formula	system	theory	remark	result
bond-breaking step that turns adsorbed SiH$_{4}$ into adsorbed SiH$_{3}$ plus hydrogen adatom on Ni/Si-terminated NiSi(111)	-	RPBE//rev-vdW-DF2	not checked against measurements	reaction energy with each species adsorbed separately -1.19 eV
InGaZnO$_{4}$ (amorphous, initially bare) after 2-for-1 substitution of F for O at 7.7 O sites per square nanometer	1.16 nm² cell	r²SCAN+rVV10	a rebuilt layer, which a real surface needn't reach; one patch of a glass that a learned potential made	pre-modification mean Bader charge of surface Ga that becomes bonded to 1 added F 1.96 e; mean net atomic charge (Bader) after modification, surface Ga with 1 added F neighbours 2.00 e; average initial length of the Ga–O back bonds left unbroken by the modification, for surface Ga atoms that bond to 1 added F 1.899 angstrom; mean Ga–O back-bond length after modification, intact back bonds of surface Ga bonded to 1 added F 1.903 angstrom
hydroxylated (101) surface of α-cristobalite SiO$_{2}$, 4.9 OH nm⁻², all single silanols	reaction O-H* + Sb(OEt)3 → O-Sb(OEt)2* + EtOH (first ligand exchange), 1.63 nm² cell	transition-state theory on r²SCAN+rVV10	this method missed its lab check on barriers; a lower path may exist	log10 of the surface reaction rate constant in s⁻¹, starting from the adsorbed state, at 100 °C 5.7; log10 of the surface reaction rate constant in s⁻¹, starting from the adsorbed state, at 200 °C 7.2; log10 of the surface reaction rate constant in s⁻¹, starting from the adsorbed state, at 300 °C 8.1; log10 of the surface reaction rate constant in s⁻¹, starting from the adsorbed state, at 400 °C 8.8
solid Ti(C5H5)2(CH3Se)2 (CH3Se has SMILES C[Se-])	molecular crystal, space group P41212, 4 formula units per primitive cell	rev-vdW-DF2	-	average titanium–selenium bond length 2.539 angstrom; average titanium–carbon bond length 2.385 angstrom; closest intermolecular Se···H contact 2.82 angstrom; closest intermolecular C···H contact 2.78 angstrom; min. intermol. C-C dist. 3.47 angstrom
Pt(111) with 0.9×10¹⁴ F/cm² on its terrace	etch step *PtF2 + *F → PtF3(g) (the Pt is an adatom, and takes F from the terrace), 1.07 nm² cell	RPBE//r²SCAN+rVV10	not checked against measurements; its electronic state is in doubt; the open-shell product is less sure	reaction energy with the separated products as the final state 1.70 eV; energy to desorb the gaseous product 2.22 eV
amorphous HfO2 with 6.7 OH per nm²	reaction OH* + BuSH → SBu* + H2O (BuSH = butanethiol), 1.19 nm² cell, gas at 10 Pa	transition-state theory on optB88-vdW//r²SCAN+rVV10	r2SCAN+rVV10 missed its lab check on sticking probabilities; a lower path may exist; one patch of a glass that a learned potential made; with estimated vibrations	base-10 logarithm of the unimolecular rate constant from the adsorbed state in s⁻¹ at 250 °C 8.2
non-crystalline In–Ga–Zn oxide with [In]:[Ga]:[Zn] = 2:1:1	Zn atom (bonded to 3 O and 1 H; to 4 O without the defect; 1.73 Å from the defect) at interstitial H (charge -1; as H on metal; nearest metals Zn at 1.6 Å, Zn at 1.7 Å, In at 2.6 Å, Ga at 2.9 Å and Zn at 3.2 Å)	HSE06 on r²SCAN geometries	such values missed their lab check; a learned potential made the glass; usually not the lowest form at this charge; includes a lasting rearrangement of the glass	⁶⁷Zn quadrupolar coupling constant C_Q -27.6 MHz
gaseous SiFBr2I⁺	doublet, cation of: dibromofluoroiodosilane	ωB97X-D3(BJ)	-	ZPVE 0.184 eV; lowest vibrational frequency in the harmonic approximation 78 cm-1; highest harmonic frequency 994 cm-1